Calculations on the point defect Na_Si in β-silicon nitride in No. 176 (defects of charge -3 at 1×10²⁰ cm⁻³, no scattering by free electrons or holes, mean over crystal directions) with PBEsol (partly with r²SCAN force constants) + T-matrix and Boltzmann transport (remark: the same calculation in r2SCAN missed its lab check on dopants that give free carriers; the defect's scattering is probably a little low; this method makes the pure crystal's conductivity far too high) yield an added lattice thermal resistivity Δ(1/κL) at 300 K of 13 m K/kW.